Calculated properties

Formula & System & Method & Net spin on all the Co atoms [electrons] & Net spin on all the Mg atoms [electrons] & Net spin on all the O atoms [electrons] \\
\hline
MgO & $\mathrm{Co_{Mg}}$ defect, +2 charge state, S = 1/2, near-D3d symmetry & r2SCAN on HSE06 geometries & 0.96 & 0.01 & 0.03 \\